[DFT-r2SCAN] Si segregant at the coincidence interface between Cu(111) and β-Si3N4(0001), most stable site, one solute atom per 0.50 nm², matched at 9:1 surface cells, rotated by 0°, Si3N4 strained by -0.3% and -0.3% (remark: an idealized interface, with no sites tried inside the Si3N4): solute-to-nearest-N distance for the Si solute = 1.84 Å, solute-to-nearest-Cu distance for the Si solute = 2.39 Å, smallest Si-Si spacing around the solute, measured from the solute atom = 2.49 Å, Bader charge of the silicon solute = 0.74 e, site volume of the Si solute from Voronoi tessellation = 11.7 Å3